r2SCAN on HSE06 geometries gives a F_{i} center in monoclinic InGaZnO4 [#10] (Ga and Zn ordered in rows, charge 0, spin 1/2, about Cs symmetry, nucleus: In with 6 O at 2.16 to 2.25 Å, 5.15 Å from the atom with the most spin) a quadrupole coupling eQVzz/h of ¹¹⁵In of 197 MHz and a net spin on the atom (in its Voronoi cell) of -0.001 electrons.
DFT-HSE06 gives the Ge_{In}–F_{i} center in bixbyite In2O3 (charge +1, spin 1/2, on the In site with 6 O at a mean 2.18 Å, about C1 symmetry, nucleus: In with 6 O at 2.12 to 2.28 Å, 3.55 Å from the atom with the most spin) (remark: a lower, rearranged state exists) a quadrupole coupling eQVzz/h of ¹¹⁵In of 144 MHz, a field-gradient asymmetry η of 0.87, a net spin on the atom (in its Voronoi cell) of -0.001 electrons, a net s spin on the atom (in its PAW sphere) of -0.001 electrons and a net p spin on the atom (in its PAW sphere) of -0.001 electrons.